According to r2SCAN+U, KCr$_{5}$O$_{8}$ [C2/m] has an E$_{form}$ of -2.3 eV/atom.

According to r2SCAN+rVV10, NaTl$_{2}$SbBr$_{6}$ [P2$_{1}$/c] has a mean Bader atomic volume of sodium of 9.4 Å^3, a mean Bader atomic volume of thallium of 31.2 Å^3, a mean Bader atomic volume of antimony of 20.1 Å^3 and a mean Bader atomic volume of bromine of 38.0 Å^3.